B3 F12 La1 (P63/m, #176) / r2SCAN (remark: without LO-TO splitting) / highest optical phonon frequency at Γ 1328 cm⁻¹
Ge1 O8 P2 Sr1 (C2/c, #15), at a temperature of 300 K / r2SCAN / third-order force as a percentage of the second-order force for classical thermal displacements 13 / four-phonon scattering as a percentage of all scattering of heat-carrying phonons 9 / tunnelling contribution as a percentage of thermal conductivity 11
Cs7Cd3Br13 (I4/mcm) / r²SCAN+rVV10 / E_form -1.7 eV/atom
L12 Pd3Sn (Pm-3m) / r2SCAN (remark: without LO-TO splitting) / highest optical phonon frequency at Γ 198 cm⁻¹